DFT results

tetragonal Li2HgSnSe4 (space group I-42m, no. 121) | G0W0@HSE06 with spin-orbit coupling | inversion energy by G0W0 (negative if inverted) 2.26 eV | margin of the class by G0W0 2.26 eV
Ca3In2As4 (space group Pnnm) | G0W0@HSE06 with spin-orbit coupling | inversion energy by G0W0 (negative if inverted) 1.12 eV | margin of the class by G0W0 1.12 eV
HgInAsSe (space group R3m) | G0W0@HSE06 with spin-orbit coupling | inversion energy by G0W0 (negative if inverted) 0.19 eV
tetragonal In2SnSe (space group I-42d, no. 122) | G0W0@HSE06 with spin-orbit coupling | inversion energy by G0W0 (negative if inverted) 0.06 eV | margin of the class by G0W0 0.06 eV